DFT results

GaAl4 (space group Cmcm) by PBEsol, quasi-harmonic to first order → PBEsol coefficient of linear thermal expansion (CLTE) at 300 K, averaged over the three axes 23.2 10⁻⁶/K, mode-averaged Grüneisen parameter at 300 K calculated with the PBEsol functional 2.16
NaBa$_4$Nb$_3$O$_{12}$ (space group R3m, #160) by DFT-r2SCAN → density ρ 5.91 g/cm³, decomposition energy (negative if stable) -10 meV/atom, cohesive energy (E$_{coh}$) 6.23 eV per atom